Ag3BiTe4 (space group C2/m), Sb substituting for Te (next to 4 Ag and 2 Bi), 1 in 12 by LDA -> density of states within about 0.4 eV of the Fermi level 0.436 states/eV per atom
Al₃Zr₂Hf₂ (space group Cmmm), neutral vacant aluminum site (VAl), supercell of 28 atoms by HSE06 -> density of states within about 0.4 eV of the Fermi level 0.460 states/eV per atom
Cu₇SrO₁₂ (space group Im3̄), oxygen-site fluorine (FO), substituted fraction x = 1/24 by MS-B86bl -> density of states within about 0.4 eV of the Fermi level 0.386 states/eV per atom
Sn₄Pt₃La₂Mg (space group P4̄m2) by r2SCAN+SOC -> density of states within about 0.4 eV of the Fermi level 0.377 states/eV per atom
SnNbS₃Se (space group P3m1) by r2SCAN+D3(BJ) -> density of states within about 0.4 eV of the Fermi level 0.333 states/eV per atom
La₆GeAs₃S₂ (space group P1̄) by SG4 -> density of states within about 0.4 eV of the Fermi level 0.304 states/eV per atom
L12 Cu₃Au (space group Pm3̄m) by r2SCAN+rVV10 -> density of states within about 0.4 eV of the Fermi level 0.281 states/eV per atom
Al₂GaY₈ (space group P1̄), neutral gallium-on-aluminum antisite defect (GaAl), supercell of 33 atoms by r2SCAN -> density of states within about 0.4 eV of the Fermi level 0.967 states/eV per atom